Simulation summary

Compound & Symmetry & Case & Method & Remark & Result \\
\hline
F on O's site in amorphous Ga-Zn oxide (Ga:Zn = 2:1) & - & at an O site originally bonded to Ga at 1.89 Å, Ga at 1.93 Å, Ga at 1.96 Å, Fermi level at the conduction band minimum, against ½F2 and ½O2 & HISS & a learned potential made the glass; not checked against measurements; one site in one model & formation energy (charge +1) -0.08 eV \\
regular Si–O bond near the interface between amorphous InGaZnO$_{4}$ and amorphous SiO$_{2}$ on top of it & - & 0.4 Å into the amorphous InGaZnO4 from interface 1, total charge 0, reaction: among the atoms of Si-O + a free H atom, a step that breaks In-O, In-O and Zn-O and forms In-O, Zn-O, Zn-O and O-H & r2SCAN+rVV10 & one path at one site in one model; a more direct path may be much lower; not checked against measurements & energy of the transition state relative to the neutral site alone and a free H atom 0.46 eV \\
TiCl$_{4}$ on mono-Cl-terminated Ge(100)-(2×1), both dimer atoms carrying one Cl each & - & not dissociated, surface concentration 0.78E14 cm-2 & r2SCAN+rVV10 & - & net Bader charge on the adsorbate 0.00 e; vacuum level shift on adsorption 0.05 eV \\
ligand substitution in aqueous medium according to [Cu(H$_{2}$O)$_{4}$]⁺ + CH$_{2}$N$_{5}$⁻ → [Cu(CH$_{2}$N$_{5}$)(H$_{2}$O)] + 3 H$_{2}$O & - & ligand, in any protonation state: 5-aminotetrazolate & LC-ωPBE-D3(BJ)/SMD//B3LYP-D4 with no outer waters & the same calculation in ωB97M-V/SMD missed its lab check; the method's mean absolute error on like measurements is 8.8 log units & log10 of the binding constant at 25 °C 12.4 \\
HfO$_{2}$:Ca (Pca2₁, 3.12% cation-site substitution, 1.56% of O sites vacant for charge balance) & - & Hf$_{31}$CaO$_{63}$ SQS (one configuration), (111) film strained biaxially by -3%, collective polarization reversal, o-t-o path & r2SCAN+rVV10 & the tetragonal structure is no minimum here, so the path may pass by others & mean travel of the anions relative to the cations 0.564 Å; effective charge of an anion over its travel -1.96 e \\
a-Al$_{2}$O$_{3}$ with a surface OH coverage of 7.2 per nm² & - & reaction Mo(CO)6 → Mo(CO)5* + CO at a full inhibitor layer of butylamine (bound by BuNH2 + OH* → C4H10N* + H2O; 3.6 per nm²), slab cell with a surface area of 1.11 nm² & HSE06-D3(BJ)//r2SCAN+rVV10 & not checked against measurements; one patch of a glass that a learned potential made; the separated products may be too high; the slab has a lower form & reaction energy (from the separated reactants to the separated products) 0.68 eV \\
bcc Mo Σ5 (210)[001] symmetrical tilt grain boundary with Mn impurity & - & one segregated atom for every 0.89 nm² of boundary & RPBE & only its sign in r2SCAN was checked against measurements; the fracture surfaces are metastable & Rice-Wang change in the work of separation per solute atom (negative if embrittling) (solute at its most stable site on either fracture surface) -0.41 eV \\
RuCp2 adsorbed on bare Co(0001) & - & coverage 1.19 per nm², reacted: split into RuC10H9 (on Co) and H (on Co), 1 C-H bond opened & r2SCAN+rVV10 & this method missed its lab check; other products may be lower & reactive adsorption energy from the gas (negative if exothermic) -1.49 eV \\
metallic silver (Ag) & Fm-3m & Li substituting for Ag at an intrinsic stacking fault (ISF) on (111) & r2SCAN (VASP) & not checked against measurements & segregation energy (on the site nearest the fault plane, negative if bound) -0.005 eV \\
gas-phase ligand-exchange intermediate (reactants MoO$_{2}$F$_{2}$ + BH$_{3}$, products MoH(O)$_{2}$F + BH$_{2}$F) & - & S = 0, new bonds formed and old bonds not yet broken & ωB97X-D3(BJ) & - & B-F distance (bond that the reaction forms) 1.51 Å; B-F Mayer bond order (bond that the reaction forms) 0.67 \\
indium gallium zinc oxide (InGaZnO$_{4}$) & P2/m & Cr substituting for Ga, cation-ordered structure, total magnetic moment 2 μB for q = +1 and 3 μB for q = 0 & HISS & such values missed their lab check & relaxation energy (charge +1, from the geometry of charge 0) 1.47 eV; Huang Rhys factor (charge +1, from the geometry of charge 0) 37; effective phonon energy (charge +1, along the +1/0 configuration coordinate) 37 meV; relaxation energy (charge 0, from the geometry of charge +1) 1.56 eV; Huang Rhys factor (charge 0, from the geometry of charge +1) 42; effective phonon energy (charge 0, along the +1/0 configuration coordinate) 34 meV \\
a single Nb adatom on two layers of pseudomorphic Nb on Ta(110) & - & - & r2SCAN+rVV10 & this method missed its lab check on metal adatoms; functionals disagree on its spin; the added element's arrangement is assumed & adsorption energy from the free atom (negative if bound) -5.273 eV \\
[YF(OH)(H$_{2}$O)$_{6}$]⁺ dissolved in water & - & dodecahedral ligand environment, total spin 0 & ωB97M-V/SMD//B3LYP-D4 with no outer waters & - & intrinsic atomic orbital charge on Y 1.39 e; intrinsic atomic orbital charge on the F ligand -0.66 e; intrinsic atomic orbital charge on the hydroxide ligand -0.61 e; mean intrinsic atomic orbital charge per water ligand 0.15 e; intrinsic atomic orbital charge on the most positive H 0.430 e \\
Ge–Ge bond cleavage by water in the Ge cluster model Ge(GeH$_{3}$)$_{3}$-GeH$_{3}$ in the aqueous phase & - & adduct-free direct route in pure H₂O, 3 explicit waters in addition to the reactants & PBE0-D3(BJ)/SMD//B3LYP-D4 & this method missed its lab check; rough, as its top isn't a saddle; ωB97M-V's barriers for Ge and SiGe are far above those from measured etch rates & Gibbs energy barrier at 25 °C (largest rise from the reactants or any minimum reached first) 187.8 kJ/mol; log10 of the Eyring rate per bond in s⁻¹ (25 °C, in pure water) -20.1 \\
MFM capacitor at 0 V (ferroelectric: tetragonal P4mm BaTiO$_{3}$ (001), both electrodes: Pt (001)) & - & 17 cation planes thick, ending in BaO, fcc Pt strained to fit the film, abrupt single-domain model & TASK on r2SCAN+rVV10 geometries & not checked against measurements & out-of-plane electric field in the film (negative if it opposes the polarization) 1.6 MV/cm \\
a-SiBCN containing 8 at.% H (Si$_{28}$B$_{24}$N$_{54}$C$_{8}$H$_{10}$ cell) & - & one Ar atom, in the ring of 4 Si, 3 B and 7 N atoms forming one cell's bottleneck, centered 1.73 Å from the closest atom of the undeformed glass, with a closest contact of 2.07 Å between Ar and H & PBE0-D3(BJ) on r2SCAN+rVV10 geometries & not checked against measurements; the glass is a bond-switching model & barrier to permeation (highest point of the easiest path through the glass, relative to the free gas) 4.19 eV; barrier to diffusion (highest point of the easiest path through the glass, relative to the lowest site) 4.30 eV \\
monoclinic hafnium dioxide & - & pair made of F substituting for O and an interstitial H atom, charge +1, spin 1/2, on the O site with 3 Hf at a mean 2.08 Å, about C1 symmetry, nucleus: Hf with 7 O at 2.05 to 2.27 Å, 5.66 Å from the atom with the most spin & HSE06 & this charge is never the stable one & net spin on the atom (in its Voronoi cell) 0.009 electrons; net d spin on the atom (in its PAW sphere) 0.008 electrons \\
ruthenium (10-11) surface with adsorbed CO & - & lateral cell area: 0.93 nm² & optB88-vdW//rev-vdW-DF2 & a forced packing, past saturation & mean adsorption energy per adsorbate (negative if bound) (16.2 per nm²) -1.30 eV \\
4H-carborundum & P6$_{3}$mc & Ge substituting for C, 4H phase, 1×10²⁰ defects/cm³ on C h sites, +2 charge state, spin moment 2 μ$_{B}$ each, excluding scattering by free carriers, isotropic average & r2SCAN + T-matrix and Boltzmann transport & this method missed its lab check on dopants that give free carriers; leaves out scattering by the defect's spin or reorientation; rough, as its electronic state depends on the k-points; the force constants are rough; sensitive to a small gap between the defect's levels & lattice thermal conductivity at 300 K (with only the defect's mass change) 201 W/(m K) \\
heavily doped InP (F-43m) with 3.12% substitution of In by Cd ([Cd] = 6.1×10²⁰ cm⁻³) & - & neutral dopants in a periodic supercell, lattice constants fixed at the undoped r2SCAN+rVV10 values, without SOC & HSE06 on r2SCAN geometries & not checked against measurements & number of free holes per dopant 1; calculated band gap of the undoped host 1.393 eV \\
anatase TiO2 & I41/amd & Fe on Ti's site, charge -2, spin 2, about D2d symmetry, nucleus: O with 2 Ti at 1.87 to 1.88 Å and 1 Fe at 2.11 Å, 2.11 Å from the atom with the most spin, mean of 2 alike & HSE06 & - & isotropic ¹⁷O hyperfine coupling a -10.1 MHz; axial ¹⁷O hyperfine coupling b (A∥ = a + 2b) -1.85 MHz; quadrupole coupling eQVzz/h of ¹⁷O 1.28 MHz; field-gradient asymmetry η 0.85; net spin on the atom (in its Voronoi cell) 0.061 electrons; net s spin on the atom (in its PAW sphere) 0.005 electrons \\
N_Se + V_Se pair on opposite faces of a free-standing 2H-MoSe$_{2}$ monolayer & - & - & rev-vdW-DF2 & a lower bound, as the guest's own compounds aren't counted; not checked against measurements & formation energy when neutral (Mo-rich, with N from N2 gas) 1.26 eV; formation energy when neutral (Se-rich, with N from N2 gas) 3.11 eV \\
Si(110) with adsorbed H covering the rest of the surface & - & band of the Si-H stretch of SiH bonded to Ge and two Si (one mode per cell) at the reacting site after the step Cl* + H* → HCl(g) (at two bonded surface atoms (Ge-Cl and Ge-H)), A$_{cell}$ = 1.3 nm² & r2SCAN+rVV10 & not checked against measurements; this method's intensities are noisy on Si and Ge, and weak ones by twofold or more; the product may have lower forms & infrared intensity (per cell, field normal to the surface) 4.8 km/mol \\
a-InGaZnO (In:Ga:Zn = 1:4:1) & - & O atom (bonded to 3 Ga and 1 Zn at 1.84 to 2.29 Å), pristine, quenched model 2 & r2SCAN with semicore states & such values missed their lab check; a learned potential made the glass; the sign means little, as η is near 1 & quadrupole coupling C_Q of ¹⁷O 2.84 MHz \\
alpha-quartz silicon(IV) oxide & P3$_{2}$21 & Nb substituting for Si, charge -1, spin 1, about C2 symmetry, nucleus: Nb with 4 O at 1.97 to 2.02 Å, part of the defect and with the most spin & DD-PBE0 on HSE06 geometries & transition-metal guests' couplings missed their lab check; the orbital term is left out, and may be large & axial ⁹³Nb hyperfine coupling b (A∥ = a + 2b) 24.5 MHz \\
polar o-HfO$_{2}$ co-doped on the cation sublattice with Si (3.12%) and Sn (3.12%) & - & zero external stress, random alloy modelled by one Hf$_{30}$SiSnO$_{64}$ SQS & HSE06 & - & mean static permittivity (at fixed strain) 22.0; static permittivity along the long axis a (at fixed strain) 18.3; static permittivity along b (at fixed strain) 24.1; static permittivity along the polar axis c (at fixed strain) 23.8 \\
TiSi2 & Fddd & P migration by the interstitial mechanism, at rest P takes a site of Si and pushes that atom out, with a the shortest axis and c the longest & r2SCAN+rVV10 on rescaled r2SCAN geometries & not checked against measurements; a lower, broken-up form of the interstitial isn't counted; an unconverged hop may be higher; the path seems to pass a lower site, so the real barrier is higher & migration barrier for diffusion along [100] (without zero-point energy) 0.24 eV; migration barrier for diffusion along [100] (with zero-point energy from r2SCAN) 0.22 eV \\
an adlayer of atomic B on Ni(111) & - & 0.85 nm² cell & rev-vdW-DF2 & the surface itself rearranges & work function (7.1 per nm²) 4.89 eV; mean Bader charge per adsorbate (7.1 per nm²) -0.08 e \\
zirconium oxide (ZrO$_{2}$) & Pca2$_{1}$ & interstitial Al atom & DD-RSH-CAM & - & distance from the Al atom to its nearest neighbour, O (charge +3) 1.82 Å; distance from the Al atom to its nearest neighbour, O (charge 0) 1.80 Å; distance from the Al atom to its nearest neighbour, O (charge -1) 1.82 Å \\
polar orthorhombic (Pca21) Hf0.5Zr0.5O2 with Sb on 6.25% of the cation sites and compensating vacancies on 1.56% of the O sites & - & stress-free, one quasi-random Hf15Zr15Sb2O63 cell, uniform polarization reversal with the polar and spacer layers swapping roles & r2SCAN & not checked against measurements; another path to the same state is lower & switching barrier 67.8 meV per formula unit \\
free-standing (101) slab of tetragonal (P42/nmc) HfO$_{2}$ with 6 cation layers & - & hkl for a 3.6 × 3.6 × 5.2 Å cell, adsorbate-free, 2 Hf → Dy substitution + 1 O vacancy per 45 Å² cell, Dy in cation layer 2 (surface = 1) & LDA on r2SCAN+rVV10 geometries & the same calculation in r2SCAN+rVV10 missed its lab check; the doped film is only metastable; the doped film is only metastable with the dopants in the middle & segregation energy from the film's middle (negative if favorable) -0.489 eV per Dy \\
gaseous Ir(PH3)⁺ & - & cation of: (phosphine)iridium & ωB97M-V//ωB97X-D3(BJ) & - & ground-state spin multiplicity 3 \\